isolated Sr atom on substrate-free 1H-NbS<sub>2</sub> single layer with a through-thickness S divacancy, one S atom missing from each face at the same lateral site / RPBE on rev-vdW-DF2 geometries (remark: the same calculation in r2SCAN+rVV10 missed its lab check) / transition-state energy relative to the isolated atom, for passage through the sheet: -0.55 eV / energy at the through-sheet saddle point with respect to an adatom on the defect-free sheet: 3.92 eV
one Ta atom on free-standing pristine monolayer 1H-WSe2, at 4% biaxial tension / RPBE on r2SCAN+rVV10 geometries (remark: the same calculation in r2SCAN+rVV10 missed its lab check; may not be converged) / transition-state energy relative to the isolated atom, for passage through the sheet: -0.59 eV